Computed values

[PET-MAD-S 1.6 (machine-learned potential)] Al5SnSr5 (space group No. 187), lead on the aluminum site (3-fold site), 1 in 20: substitution energy = -0.54 eV
[r2SCAN+rVV10] ordered PdSe0.5S1.5 (space group No. 4), (100) face, 17.3 Å film: ionization potential (IP) = 4.87 eV
[DD-PBE0] GdH2O2Cl (space group P21/m), La substituting for Gd, 1 in 4: calculated largest spacing between adjacent energy levels near the Fermi level = 7.093 eV, calculated E_LUMO − E_HOMO = 7.093 eV, net spin magnetisation per cell = 21 μB, largest single-site spin moment (m_max) = 6.852 μB
[HSE06] PbSiSr (space group No. 62): density of states N(E) averaged over approximately E_F ± 0.4 eV = 0.388 states/eV per atom
[r2SCAN+rVV10] ordered RuCl2.5I0.5 (space group No. 38), platinum on the ruthenium site, 1 in 8: density of states N(E) averaged over approximately E_F ± 0.4 eV = 0.571 states/eV per atom
[r2SCAN+rVV10] AlFeGa (space group No. 107), neutral aluminum-on-iron antisite, 27-atom cell (remark: doubtful): net spin magnetisation per cell = 0.206 μB, largest single-site spin moment (m_max) = 1.093 μB
[MS-B86bl] BaMnO6W (space group No. 149): largest single-site spin moment (m_max) = 2.756 μB
[r2SCAN] Ni (space group No. 166): density of states N(E) averaged over approximately E_F ± 0.4 eV = 1.191 states/eV per atom, spin polarisation near the Fermi level = -73.79 %, largest single-site spin moment (m_max) = 0.778 μB; vs observed: Ni (fcc, Fm-3m): ordered moment 0.6 μB (for Ni, 0 K, neutron diffraction)